According to r²SCAN, FeNi$_2$Se$_4$ [C2/m] (remark: doubtful) has an energy of formation of -0.34 eV per atom.